DFT (PBEsol) gives the (11-20) surface of BaIrNiCu in R3m, #160 (8.4 Å thick film) a calculated E_g of 0.0 eV.
r2SCAN+rVV10 predicts that Mg3YScCo2 in C2/m, #12 has a mean atomic volume of 20 Å³/atom.
MACE-MPA-0 (machine-learned potential) gives BaVNiP2 in I-4m2, #119 a bulk modulus of 76 GPa.
DFT (r2SCAN) gives the (010) surface of Na2AuCoO4 in Amm2, #38 (7.2 Å thick film) (remark: not the ground state) an avg. NN distance r_NN of 1.963 Å, a vertical distance between the film's topmost and bottommost nuclei of 5.183 Å and a shortest interatomic contact of 1.820 Å.
DFT (r2SCAN) predicts that GdNi2 in Fd-3m, #227 has an electronic density of states near the Fermi level (within about 0.4 eV) of 0.598 states/eV per atom, a spin polarization around the Fermi energy of 17.91 % and a largest atomic spin magnetic moment of 6.893 μB.
HISS gives the (100) surface of Cd5OS4 in I-4m2, #119 (6.1 Å thick film) (remark: doubtful: the cells may differ in a second way, such as a distortion that only some of them made, so their differences needn't come from the stated change) a VBM depth below vacuum of 6.4 eV.
DFT (PBEsol) gives V11Cr in Cmmm, #65 (remark: without LO-TO splitting) a highest-frequency Γ mode without LO–TO splitting of 281 cm-1.
r2SCAN+D3(BJ) predicts that Tl replacing Sn (site 3 of 5) in CdSn5O6 in P1, #1 (1 out of 15) has a lattice parameter a of 5.404 Å, a unit cell dimension b of 5.831 Å, a unit-cell parameter c of 7.743 Å, a mean distance between the dopant and its 4 nearest neighbours of 2.538 Å and a per-atom volume change ΔV/V_0 of 1.557 %.
DFT (LDA) predicts that a neutral Zr-on-Ge antisite in Zr2Cu2GeSiSb2 in P-4m2 (32-atom cell) has an electronic density of states near the Fermi level (within about 0.4 eV) of 0.390 states/eV per atom.
PET-MAD-S 1.6 (machine-learned potential) gives BaAlGaSe4 in Ama2, #40 a bulk modulus of 30 GPa.
SG4 gives the (110) surface of YHfCu4 in P4/mmm, #123 (9.4 Å thick film) an electronic density of states near the Fermi level (within about 0.2 eV) of 0.632 states/eV per atom.
DFT (r2SCAN) gives Ni substituting for Co in Ti3CoZn2 in P4/mmm (1 in 4) a spin polarization around the Fermi energy of 33.30 %.